| crystal | symmetry | case | method | strain normal to the (0001) plane [%] |
|---|---|---|---|---|
| BiTlAg₂Cl₆ | R3 | +3% (0001) biaxial strain | r2SCAN | -4.543 |
| HfSeH₂ | R3m | -1.5% (0001) biaxial strain | HSE06 | 0.468 |
| B₃P₂Sb | P3m1 | -0.75% (0001) biaxial strain | r2SCAN | 0.163 |
| ordered InSbS₁.₅Se₁.₅ | R3m | -2% (0001) biaxial strain | r²SCAN+D3(BJ) | 1.960 |
| ZrAg₂Cl₆ | R3̄ | +1% (0001) biaxial strain | r²SCAN+D3(BJ) | -0.812 |
| Ti2W3 | R-3m | +1% biaxial strain in the (0001) plane | r2SCAN | -1.070 |
| V₂Ba₃O₈ | R3̄m | -1% (0001) biaxial strain | r2SCAN | 0.698 |
| Sc3As2S | P-3m1 | +1.2% biaxial strain in the (0001) plane | r2SCAN | -0.859 |
| Ba₄As₂HBr | R3̄m | -1.5% (0001) biaxial strain | r2SCAN | 2.186 |
| RbBrF₂ | P6₃/mmc | +1% (0001) biaxial strain | HSE06 | -0.953 |
| As₂SSe₂ | R3̄m | -0.75% (0001) biaxial strain | rev-vdW-DF2 | 0.786 |
| Ni₃Co | R3̄m | +2.4% (0001) biaxial strain | r2SCAN | -1.306 |
| Ga₂InN₃ | P3m1 | +1.2% (0001) biaxial strain | r2SCAN | -0.601 |
| Mg4SnSe2Te3 | R3m | -1% biaxial strain in the (0001) plane | r2SCAN | 0.690 |
| In₂ScN₃ | P3̄m1 | -0.75% (0001) biaxial strain | r2SCAN | 0.393 |
| ordered InP₀.₅As₀.₅ | P3m1 | -1.2% (0001) biaxial strain | r2SCAN | 0.650 |